DFT results

With AM05, we obtain for the (110) Al surface (space group I4/mmm) (10.0 Å film) (remark: doubtful) a mean density of states in a window of roughly ±0.2 eV centred on E$_F$ of 0.411 states/eV per atom.
Calculations on Mg$_3$La$_3$PdIn$_2$ (space group P-62m) with GGA-PBEsol yield a mean density of states in a window of roughly ±0.2 eV centred on E$_F$ of 0.927 states/eV per atom, a polycrystalline shear modulus in the Voigt-Reuss-Hill approximation of 24.60 GPa, a VRH Young's modulus of 63.91 GPa, an elastic constant C$_{11}$ of 75.82 GPa, an elastic constant C$_{12}$ of 31.24 GPa and an elastic constant C$_{13}$ of 46.50 GPa.
Calculations on Cr$_8$Co (space group I4/mmm) with GGA-PBEsol yield a mean density of states in a window of roughly ±0.2 eV centred on E$_F$ of 0.991 states/eV per atom, a near-E$_F$ spin polarization of 13.66 %, a polycrystalline shear modulus in the Voigt-Reuss-Hill approximation of 112.4 GPa, a VRH Young's modulus of 296.5 GPa, an elastic constant C$_{11}$ of 450.8 GPa and an elastic constant C$_{12}$ of 187.3 GPa.
With r2SCAN meta-GGA, we obtain for the (11-20) SrAu$_3$ surface (space group R-3m) (7.0 Å film) a mean density of states in a window of roughly ±0.2 eV centred on E$_F$ of 0.217 states/eV per atom.